Computed values

crystal, space group, functional, remark, enthalpy of formation [eV atom⁻¹]
NiZnNbMg, F-43m, LDA, -, -0.08
SnAgMg, F-43m, HSE06, doubtful: it includes the strain energy of another functional's geometry, -0.15
KLiSe, P4/nmm, SCAN, -, -1.40
La2Cu, I4/mcm, HSE06, -, -0.06
CoRuZrSi2, I-4m2, r²SCAN, -, -0.78
Ca4Sr2TeS5, C2, r2SCAN+D3(BJ), doubtful: it includes the strain energy of another functional's geometry, -2.42
Al6Zn4AgMg, C2/m, revTPSS, doubtful: it includes the strain energy of another functional's geometry, 0.03
MoW2TaSi8, Pmmm, LDA, doubtful: it includes the strain energy of another functional's geometry, -0.47
NaPSe3, C2/m, PBEsol, -, -0.42
antiperovskite CuCo3N, -, HSE06, -, -0.04
Ga7PBi6, I-4m2, LDA, doubtful: it includes the strain energy of another functional's geometry, 0.05
CdPt4, R-3m, r2SCAN+D3(BJ)-ATM, -, -0.08
IrLiS2, R-3m, HSE06, -, -0.86
MoSnS3Te, P3m1, rVV10, -, -0.35
CdMg3S3Se, R3m, LDA, -, -1.23
InYLiCa, F-43m, MS2, doubtful: it includes the strain energy of another functional's geometry, -0.32